formula; case; functional; remark; result
a-SiO₂ (4.1 OH/nm²); "reaction O-H* + MoO2Cl2 → O-MoO2Cl* + HCl at a full inhibitor layer of (3-aminopropyl)triethoxysilane (bound by APTES + H* → SiC7H18NO2* + C2H6O; 1.4 per nm²), 1.45 nm² surface unit cell, gas-phase pressure of 10 Pa"; transition-state theory on HSE06-D3(BJ)//r2SCAN+rVV10; "not checked against measurements; an unconfirmed saddle; one patch of a glass that a learned potential made; the slab has a lower form; with estimated vibrations"; "Arrhenius activation energy for reaction from the adsorbed state (400 °C) 1.15 eV; lg(k/s⁻¹) for the reaction starting from the adsorbed state, 400 °C 4.6; common logarithm of the rate coefficient for the reverse process (per second) at 400 °C 12.0; log10 of the reaction probability per surface collision at 400 °C -6.2"
amorphous Si3N4 with 4.3 NH2 and 4.3 NH per nm²; "reaction C4H7O2* + H2 → nPrCOOH + H* at a full inhibitor layer of butanoic acid (bound by nPrCOOH + NH2* → C4H7O2* + NH3; 4.3 per nm²), 1.16 nm² cell, gas at 10 Pa"; transition-state theory on rev-vdW-DF2//r2SCAN+rVV10; "r2SCAN+rVV10 missed its lab check on layers' densities and losses; its edge-sharing tetrahedra may be unusually reactive; one patch of a glass that a learned potential made; the slab has a lower form"; "Arrhenius activation energy for reaction from the adsorbed state (250 °C) 1.81 eV; lg(k/s⁻¹) for the reaction starting from the adsorbed state, 250 °C -7.6; common logarithm of the rate coefficient for the reverse process (per second) at 250 °C -0.4; Ea for desorption of the gaseous product (Arrhenius, 250 °C) 0.66 eV; log10 of the desorption rate constant of the gaseous product in s⁻¹ at 250 °C 11.2; log10 of the reaction probability per surface collision at 250 °C -20.1"